DFT results

Crystal, Space group, System, Theory, Result
Na₂ScTiO₄, "P2/m, No. 10", (001) in-plane biaxial strain of +0.8%, HSE06, highest spin moment of any atom 0.866 Bohr magnetons
Ti2IrRhCo2Al2, P-4m2, -, TM, calculated Eg 0.00 eV
VAu₅Ag₂, "I4/mmm, No. 139", -, LDA, net magnetization 0.29 μB per atom
ZrTi₃Se₆Te₂, "P3m1, No. 156", -, MS-PBEl, calculated Eg 0.00 eV
CuGaSnSe₄, "Imma, No. 74", -, r²SCAN, threshold energy for strong absorption (10 per micrometer) 1.324 eV; optical reflectivity at a wavelength of 589 nm 31.23 %; refractive index n (λ = 589 nm) 3.366; k at 589 nm 0.718; refractive index n (λ = 193 nm) 1.764; k at 193 nm 2.328
LiBi, "R-3m, No. 166", -, r²SCAN, volume per atom 24.0 Å³ per atom
ScHfTi₅Nb, "Amm2, No. 38", -, MACE-MPA-0 (machine-learned potential), bulk elastic modulus 114 GPa
CoNi₅Al, "I4mm, No. 107", same cell size and shape as CoCu₅Al, GAM, density of states N(E) averaged over approximately EF ± 0.2 eV 1.380 states/eV per atom; spin polarisation near the Fermi level -73.94 %; highest spin moment of any atom 1.982 Bohr magnetons